At the HISS level, O interstitial near the interface of SiO2 on both c-plane faces of 4H-SiC (model no. 3) (0.3 Å into the 4H-SiC from interface 1, the Si face, (0001), of 4H-SiC against SiO2, bonded to 2 Si at charge 0, bonded to 2 Si at charge -2) (remark: one site in one model; a metastable level in HSE06; the defect moves or rebonds away from this site; its depth differs with its charge; the same calculation in HSE06 missed its lab check) shows a transition level above valence band of 4H-SiC (0/-1) of 2.31 eV.